Computed values

compound & space group & system & theory & remark & substitution energy [eV] \\
\hline
In$_{6}$Al$_{2}$P$_{5}$Sb$_{3}$ & Pm, no. 6 & Ru$_\text{In}$ (site 5 of 6), substitution level 1/12 & r²SCAN & - & 1.7 \\
Y5Ir2Ga & Fmmm & Sn substituting for Ga, 1 in 4 & GGA-PBEsol & - & -0.7 \\
chalcopyrite InGaSb$_{2}$ & - & Zn$_\text{In}$, substitution level 1/8 & PET-OMat-S (machine-learned potential) & - & 0.2 \\
Cu$_{3}$Zn & I4/mmm, no. 139 & Ag$_\text{Cu}$ (site 2 of 2), substitution level 1/24 & PET-OMat-S (machine-learned potential) & - & 0.4 \\
ZrSnS3Se & C2/m & Sb substituting for Sn (next to 4 S and 2 Se), 1 in 4 & r²SCAN & - & 0.6 \\
Sc$_{2}$ZnGa & P4/mmm, no. 123 & Sn$_\text{Ga}$, substitution level 1/8 & PET-OMat-S (machine-learned potential) & - & 0.1 \\
CdZn$_{3}$S$_{3}$Se & Pma2, no. 28 & Al$_\text{Cd}$, substitution level 1/4 & GGA-PBEsol & doubtful & 0.4 \\
In5GaAsSb5 & P3m1 & Te substituting for As, 1 in 4 & HSE06 & doubtful: it includes the strain energy of another functional's geometry & 0.2 \\
Rb$_{2}$KCoH$_{6}$ & Fm-3m, no. 225 & Cs$_\text{Rb}$, substitution level 1/8 & HSE06 & doubtful: it includes the strain energy of another functional's geometry & 0.1 \\
Cd$_{2}$ZnSSe$_{2}$ & Cmc2$_{1}$, no. 36 & Ga$_\text{Zn}$, substitution level 1/6 & MACE-MPA-0 (machine-learned potential) & - & 0.5 \\
MgGa$_{2}$Se$_{2}$Te$_{2}$ & P1, no. 1 & Al$_\text{Mg}$, substitution level 1/5 & rev-vdW-DF2 & doubtful: it includes the strain energy of another functional's geometry & 1.3 \\
Sc$_{2}$FeRh$_{5}$B$_{2}$ & P4/mbm, no. 127 & Zr$_\text{Sc}$, substitution level 1/8 & PET-OMat-S (machine-learned potential) & - & 0.2 \\
Sr$_{2}$ZrTiO$_{6}$ & C2/m, no. 12 & Rb$_\text{Sr}$, substitution level 1/6 & r²SCAN & - & 5.1 \\
M-type lutetium tantalate & - & Ru$_\text{Lu}$, substitution level 1/4 & optB88-vdW & doubtful: it includes the strain energy of another functional's geometry & 9.6 \\
1T-NbS2 & P-3m1 & Au substituting for Nb, 1 in 9 & HSE06+D3(BJ) & - & 5.0 \\
hexagonal tungsten carbide & P-6m2, no. 187 & Cd$_\text{W}$, substitution level 1/18 & PET-OMAD-S (machine-learned potential) & - & 5.3 \\
Ca$_{8}$As$_{5}$P & I-4, no. 82 & Si$_\text{As}$ (site 1 of 2), substitution level 1/10 & r²SCAN & - & 2.3 \\
orthorhombic perovskite strontium hafnate & Pnma, no. 62 & Mn$_\text{Hf}$, substitution level 1/8 & HSE06 & - & 6.3 \\
pyrite-type tin dioxide & Pa-3, no. 205 & Pd$_\text{Sn}$, substitution level 1/8 & GGA-PBEsol & - & 4.1 \\
Ba$_{2}$LaNbO$_{6}$ & C2/m, no. 12 & Ir$_\text{Nb}$, substitution level 1/4 & rev-vdW-DF2 & doubtful: it includes the strain energy of another functional's geometry & 7.1 \\
wurtzite ZnSe & P63mc & Pb substituting for Zn, 1 in 18 & WC & doubtful: it includes the strain energy of another functional's geometry & 1.3 \\
Nb$_{3}$S$_{4}$ & P6$_{3}$/m, no. 176 & O$_\text{S}$ (6-fold site), substitution level 1/16 & MACE-MPA-0 (machine-learned potential) & - & -0.7 \\
In$_{3}$GaSe$_{4}$ & P-6m2, no. 187 & P$_\text{Se}$ (site 1 of 4), substitution level 1/24 & vdW-DF2 & doubtful: it includes the strain energy of another functional's geometry & 1.2 \\
BaTl$_{2}$S$_{2}$ & R-3m, no. 166 & Cd$_\text{Tl}$, substitution level 1/14 & r2SCAN+rVV10 & - & 0.7 \\
Hg$_{2}$GeSe$_{4}$ & I-4, no. 82 & Li$_\text{Hg}$ (site 2 of 2), substitution level 1/10 & GGA-PBEsol & - & -0.7 \\
HfNbCoSi$_{2}$ & C2/m, no. 12 & Ge$_\text{Si}$ (next to 3 Co, 4 Hf, 1 Nb and 1 Si), substitution level 1/12 & LDA & doubtful: it includes the strain energy of another functional's geometry & 0.7 \\
Sr$_{2}$IrPt$_{3}$Al$_{4}$ & C222, no. 21 & Ag$_\text{Pt}$ (4-fold site), substitution level 1/9 & GGA-PBEsol & - & 1.9 \\
As2Se3 & C2/m & Au substituting for As (6-fold site), 1 in 12 & rVV10 & - & 0.6 \\
gamma-molybdenum monocarbide & - & Bi$_\text{Mo}$, substitution level 1/18 & LDA & doubtful: it includes the strain energy of another functional's geometry & 8.1 \\
HfTiAsP & P-6m2, no. 187 & Zr$_\text{Hf}$, substitution level 1/8 & PET-MAD-S 1.6 (machine-learned potential) & - & -0.3 \\
Be2Hf & P6/mmm & Ti substituting for Hf, 1 in 12 & HSE06 & - & 0.2 \\
NbVCo2Ge2 & Pm & Ir substituting for Co (site 1 of 8), 1 in 16 & MACE-MPA-0+D3(BJ) (machine-learned potential) & - & 0.4 \\